Computed values

Au(100)|ZnO|NiO|MgO at +0.6% strain by VASP (PBE+U) => workfunction 3.70 eV, E_ord 54.4 meV, interfacial work of separation 0.281 J/m²
BiICl2 (C2/m) by r2SCAN, averaged at 300 K => direction-averaged hole mass 1.35 m0
NbFeAs (Pnma) by hybrid DFT (HSE06) => calculated E_g 0.0 eV
rock-salt HgTe(100) slab (Fm-3m) by DFT (PBE) => specific surface energy 0.1 J/m²
tetragonal Ti2Ca2SrO7 (I4/mmm) by DFT (r2SCAN) => cell volume per atom 12 Å³ per atom
cubic Pd3ScB(100) slab (Pm-3m) by r2SCAN+rVV10 => specific surface energy 1.4 J/m²
rhombohedral Sc2ZnCu2S5 (R3m), element: Cu, temperature: 600, vacancies: 0 by PET-MAD, by classical dynamics (remark: the mean slope of a curved Arrhenius plot) => activation energy of copper self-diffusion in the pristine crystal from universal-potential molecular dynamics 0.42 eV
monoclinic GaSbF8 (C2/m) by DFT (r2SCAN) => ρ 4.31 g/cm3, energy above the convex hull of competing phases 75 meV atom⁻¹, cohesive energy of the solid 3.77 eV atom⁻¹
Mo2BC (Cmcm), compare: mixture by BEEF-vdW => DFT formation energy E_form (BEEF-vdW) -0.255 eV atom⁻¹, Bayesian error estimate for the energy of formation (BEEF-vdW) 0.117 eV atom⁻¹, ensemble uncertainty of the reaction energy for formation from the competing phases 20 meV atom⁻¹, share of ensemble functionals that energetically favor it over the mixture of competing phases 1 %
tetragonal PdCaSi3(101) slab (I4mm) by DFT (r2SCAN) => specific surface energy 1.0 J/m²
cubic Laves phase Ru2La(111) slab by DFT (PBE) => electron work function 2.4 eV
ReO3-type UO3 by DFT (r2SCAN) => Wulff-shape surface energy Σγ_hkl A_hkl/ΣA_hkl 0.51 J/m², proportion of the equilibrium particle surface occupied by the dominant facet type 99 %, ECS flatness 1, particle elongation (Gibbs–Wulff construction) 1, E_form (5 nm NP) -3.136 eV atom⁻¹